DFT results

We ran r2SCAN on interstitial Se in A15 Nb3Si [Pm-3n] (remark: with the framework broken) and found that its binding energy of one added Se atom is -2.00 eV. When interstitial selenium in HfTaN2 [Pbcm, no. 57] is calculated with r2SCAN (remark: with one N atom pushed out of its site, with the framework broken), the binding energy of one added Se atom is -7.23 eV. When interstitial selenium in V12Al3C8 [P63/mcm, no. 193] is calculated with r2SCAN, the binding energy of one added Se atom is -3.54 eV, the volume that one added Se atom takes up is 18.1 Å³ and the change of the cell's net moment with one Se atom added is 0.00 μB. We ran r2SCAN+rVV10 on interstitial selenium in wurtzite magnesium telluride [P63mc, no. 186] and found that its binding energy of one added Se atom is -0.82 eV, its volume that one added Se atom takes up is 20.3 Å³ and its change of the cell's net moment with one Se atom added is 0.00 μB.